Calculated properties

formula, space group, case, functional, result
AsTeSe3, "P21/m, #11", valence-band holes, HSE06 + SOC, Seebeck coefficient at 300 K (doping 1e+18 per cm³) 3 μV/K; Seebeck coefficient at 300 K (doping 1e+19 per cm³) 3 μV/K; Seebeck coefficient at 300 K (doping 1e+20 per cm³) 2 μV/K
Ta2O5, "Cm, #8", "native tantalum interstitial, under the most favorable growth conditions for the defect", r2SCAN with HSE06 band edges, formation energy with Fermi level in mid gap -1.94 eV